Computed values

crystal  space group  system  method  remark  result
monoclinic SnTeS₄  P2/m, No. 10  -  PBE0  -  theoretical direct band gap 2.352 eV
CdIn2O4  P-42m  -  MS2  doubtful: it includes the strain energy of another functional's geometry  E_f -1.20 eV per atom
cubic GaAgTi₂  Fm3̄m, No. 225  -  DFT-PBEsol  -  wavenumber of the lowest-lying optical phonon at the Brillouin zone centre (negative if imaginary) 119.8 cm^-1
MgTl2Se4  R-3m  -  DFT (LDA)  -  E_f -0.46 eV per atom
monoclinic Al₂Ga₂NP₃  C2, No. 5  -  PET-OMAD-S (machine-learned potential)  -  atomic volume 17.4 Å3/atom
triclinic ordered Si₀.₆₂₅Ge₀.₃₇₅  P1, No. 1  -  TPSS  -  DOS within ~0.4 eV of E_F 0.151 states/eV per atom
tetragonal Al₄Sc₅La  P4/mmm, No. 123  -  mBEEF  -  DOS within ~0.2 eV of E_F 0.514 states/eV per atom
trigonal Co₂BaO₆  P3̄1m, No. 162  -  mBEEF  -  net magnetic moment μ 0.44 μ_B/atom
tetragonal ordered In₀.₂Ga₀.₄Al₀.₄Sb  I4̄m2, No. 119  -  DFT-r2SCAN  -  E_f -0.23 eV per atom
trigonal Sn₅Si₂C  P3m1, No. 156  at 8 GPa  DFT-PBEsol  -  atomic volume 23.1 Å3/atom
Au2AsPO8  C2  -  DFT-HSE06  doubtful: it includes the strain energy of another functional's geometry  ΔH_mix relative to AuPO₄ (C2/c) and AuAsO₄ (C2/c) 4.563 meV/atom
NbTi5C6  P-3m1  -1.5% uniaxial strain along [0001]  PET-MAD-S 1.6 (machine-learned potential)  -  wavenumber of the lowest-lying optical phonon at the Brillouin zone centre (negative if imaginary) 110.3 cm^-1
MgTl2SiS4  I-42m  -  DFT-PBEsol  doubtful  average high-frequency dielectric constant 7.665; directionally averaged long-wavelength refractive index 2.768
cubic Lu₃MgO  Pm3̄m, No. 221  -  DFT (LDA)  -  DOS within ~0.2 eV of E_F 0.560 states/eV per atom
trigonal Al₃CuNiPt  P3m1, No. 156  -  r2SCAN+rVV10  -  E_f -0.66 eV per atom
cubic InFe₂Mn  Fm3̄m, No. 225  -  RPA@PBEsol  doubtful: it includes the strain energy of another functional's geometry  E_f 0.23 eV per atom